## InHgKCl₆ [P3̄1c]
r2SCAN+rVV10 results
formation energy: -1.45 eV/atom

## C₅H₆N₄O₄ [P2₁/c]
r2SCAN+rVV10 results
formation energy: -0.09 eV/atom

## Bi₃ScBa [Pbcm]
r2SCAN+rVV10 results
formation energy: -0.74 eV/atom

## Zr₂HfC₂ [C2/c]
DFT-r2SCAN results
formation energy: -0.85 eV/atom

## cadmium diphosphide (CdP₂) [P2₁/c]
DFT-r2SCAN results
formation energy: -0.19 eV/atom

## CuPd₈Sb₂ [Immm]
DFT-r2SCAN results
formation energy: -0.33 eV/atom

## OsLiCl₆ [C2/m]
r2SCAN+rVV10 results
formation energy: -1.03 eV/atom

## SrTl₂SiO₄ [Pmn2₁]
r2SCAN+rVV10 results
formation energy: -2.25 eV/atom

## SnNi₂Y [P6₃/mmc]
DFT-r2SCAN results
formation energy: -0.51 eV/atom

## Mo₂P₄O₁₅ [P2₁]
r2SCAN+U results
formation energy: -2.28 eV/atom

## Pt₃Pd₆Fe [P2₁/m]
DFT-r2SCAN results
formation energy: -0.09 eV/atom

## TlCr2HfO8 [P2/c]
r2SCAN+U results
formation energy: -2.14 eV/atom

## Cu₃LaTl₂F₁₂ [P1̄]
r2SCAN+U results
formation energy: -2.43 eV/atom

## Tl₂ZrB₂O₆ [R3̄m]
r2SCAN+rVV10 results
formation energy: -2.48 eV/atom

## ordered Zr₀.₅Ti₀.₅Ag₂ [P4/mmm]
DFT-r2SCAN results
formation energy: 0.01 eV/atom

## ordered Sr₀.₅Ca₀.₅Zn [R3m]
DFT-r2SCAN results
formation energy: -0.22 eV/atom